[transition-state theory on r2SCAN+rVV10] hydroxylated m-HfO2(-111) (2.3 terminal OH/nm², 2.3 bridging OH/nm²), reaction [C4H9S]* + MoO2Cl2 → Cl* + [C4H9S]MoO2Cl* at a full inhibitor layer of butanethiol (bound by BuSH + OH* → C4H9S* + H2O; 3.8 per nm²), less one molecule per cell,, surface cell area 1.31 nm², p = 10 Pa (remark: not checked against measurements; from a constrained structure, not a true saddle; with estimated vibrations): activation energy for reaction out of the adsorbed state from the Arrhenius equation at 400 °C = 0.85 eV, log10 of the first-order pre-exponential factor for reaction of the adsorbed species in s⁻¹ at 400 °C = 13.2, log10 of the rate constant from the adsorbed state in s⁻¹ at 400 °C = 6.9, lg(r_f / s⁻¹) per site, reverse reaction excluded, T = 400 °C = 4.2
[transition-state theory on optB88-vdW//r2SCAN+rVV10] Cu(111) (clean surface), reaction CoCp(CO)2 → Co(C5H5)(CO)* + CO* (CoCp(CO)2 = dicarbonyl(cyclopentadienyl)cobalt) at a full inhibitor layer of acetylacetone (enol) (bound by Hacac → C5H7O2* + ½ H2; 2.7 per nm²), surface cell area 1.48 nm², p = 10 Pa (remark: not checked against measurements; a higher saddle may lie on the way; the inhibitors move aside, over an unknown barrier; with estimated vibrations): activation energy for reaction out of the adsorbed state from the Arrhenius equation at 250 °C = 0.39 eV, log10 of the rate constant from the adsorbed state in s⁻¹ at 250 °C = 9.4, log10 of the reverse rate constant in s⁻¹ at 250 °C = 9.5, lg(r_f / s⁻¹) per site, reverse reaction excluded, T = 250 °C = 0.6
[transition-state theory on ωB97M-V//r2SCAN+rVV10] hydroxylated monoclinic ZrO2(-111), with 4.5 bridging OH per nm², carrying the product of Ru(C6H6)(chd) → Ru(C6H6)* + chd, reaction Ru(C6H6)* + H2 → Ru(H2)* + C6H6 (with the co-reactant's H-H bond parted), 1.33 nm² cell, gas at 10 Pa (remark: not checked against measurements; a lower path may exist): activation energy for reaction out of the adsorbed state from the Arrhenius equation at 250 °C = 0.75 eV, log10 of the rate constant from the adsorbed state in s⁻¹ at 250 °C = 4.7, lg of the reactive collision probability at the surface at 250 °C = -11.8
[transition-state theory on rev-vdW-DF2//r2SCAN+rVV10] Ru(0001) (clean surface), reaction Ru(EtCp)2 → C14H17Ru* + H* (by C-H scission; Ru(EtCp)2 = bis(ethylcyclopentadienyl)ruthenium) at a full inhibitor layer of (dimethylamino)dimethyl(octyl)silane (bound by SiMe2(nOct)(NMe2) → SiC12H28N* + ½ H2; 1.9 per nm²), surface cell area 1.57 nm², p = 10 Pa (remark: not checked against measurements; with estimated vibrations): activation energy for reaction out of the adsorbed state from the Arrhenius equation at 250 °C = 1.09 eV, log10 of the rate constant from the adsorbed state in s⁻¹ at 250 °C = 2.4, log10 of the reverse rate constant in s⁻¹ at 250 °C = 7.0, lg of the reactive collision probability at the surface at 250 °C = -7.7
[transition-state theory on rev-vdW-DF2//r2SCAN+rVV10] hydroxylated w-ZnO(0001) with 5.6 bridging OH nm⁻², reaction O-H* + HfCl4 → O-HfCl3* + HCl at a full inhibitor layer of butanethiol (bound by BuSH + OH* → C4H9S* + H2O; 5.5 per nm²), less one molecule per cell,, surface cell area 1.44 nm², p = 10 Pa (remark: not checked against measurements; from a constrained structure, not a true saddle; the polar slab has an unscreened field; the top may be a constrained point on the way into the layer; with estimated vibrations): activation energy for reaction out of the adsorbed state from the Arrhenius equation at 250 °C = 0.56 eV, log10 of the rate constant from the adsorbed state in s⁻¹ at 250 °C = 7.7, lg of the reactive collision probability at the surface at 250 °C = -7.1
[transition-state theory on HSE06-D3(BJ)//r2SCAN+rVV10] a-MoO3 surface (4.1 OH nm⁻²) representing the native oxide of molybdenum, reaction Mo(PhEt)2 → Mo(PhEt)* + PhEt (Mo(PhEt)2 = bis(ethylbenzene)molybdenum), surface cell area 1.46 nm², p = 10 Pa (remark: r2SCAN+rVV10 missed its lab check on sticking probabilities; a lower path may exist; an upper limit; from a constrained structure, not a true saddle; one patch of a glass that a learned potential made; with estimated vibrations): activation energy for reaction out of the adsorbed state from the Arrhenius equation at 250 °C = 0.95 eV, log10 of the rate constant from the adsorbed state in s⁻¹ at 250 °C = 3.4, lg of the reactive collision probability at the surface at 250 °C = 0.0
[transition-state theory on rev-vdW-DF2//r2SCAN+rVV10] bare C54-phase TiSi2(001), reaction MoCl5 → MoCl4* + Cl* at a full inhibitor layer of ethanol (bound by EtOH → C2H5O* + H*; 5.1 per nm²), less one molecule per cell,, surface cell area 1.57 nm², p = 10 Pa (remark: not checked against measurements; from a constrained structure, not a true saddle; the inhibitors move aside, over an unknown barrier; the slab has a lower form; the top may be a constrained point on the way into the layer; with estimated vibrations): activation energy for reaction out of the adsorbed state from the Arrhenius equation at 400 °C = 1.41 eV, log10 of the rate constant from the adsorbed state in s⁻¹ at 400 °C = 3.0, log10 of the reverse rate constant in s⁻¹ at 400 °C = -3.3, lg of the reactive collision probability at the surface at 400 °C = -1.3
[transition-state theory on ωB97M-V//r2SCAN+rVV10] 2×1-reconstructed Si(100) with both atoms of each dimer terminated by one H apiece, reaction C4H10O3P* + H2O → BuPO3H2 + OH* at a full inhibitor layer of butylphosphonic acid (bound by BuPO3H2 + H* → PC4H10O3* + H2; 5.1 per nm²), surface cell area 1.18 nm², p = 10 Pa (remark: r2SCAN+rVV10 missed its lab check on layers' densities and losses): activation energy for reaction out of the adsorbed state from the Arrhenius equation at 250 °C = 1.13 eV, log10 of the rate constant from the adsorbed state in s⁻¹ at 250 °C = 1.1, log10 of the reverse rate constant in s⁻¹ at 250 °C = 0.4, E_a,des of the gaseous product at 250 °C (Arrhenius) = 1.25 eV, log10 k in s⁻¹ for the product desorption step at 250 °C = 8.8, lg of the reactive collision probability at the surface at 250 °C = -11.7